DFT results

Ti3Cu [Pm-3m]; DFT-r2SCAN; lattice constant a 3.963 Å
MnAlTe4 [P2/m, #10], sheet, layer count 1; rev-vdW-DF2+SOC; calculated E_gap 0.00 eV
Be2SeTe [I-42d, #122], P on the Te site, 1 in every 16 substituted; DFT-r2SCAN; lattice constant a 5.388 Å; lattice parameter c 10.78 Å; average bond length at the dopant site (4 nearest neighbors) 2.151 Å; change in cell volume per atom -1.234 %
Sr2Rh4CuSb3 [P-4m2, #115], neutral H in an interstitial position, 30-atom simulation cell; OFR2; electronic DOS in a window of about ±0.4 eV centered on the Fermi energy 0.635 states/eV per atom